First-principles data

O vacancy with added F near the SiO<sub>2</sub>/Si(001) interface (model 2), 0.8 Å from interface 1 on the Si side by HISS (remark: one site in one model; the same calculation in HSE06 missed its lab check) => thermodynamic charge-state transition energy (+1/-1) from the top of the silicon valence band 1.02 eV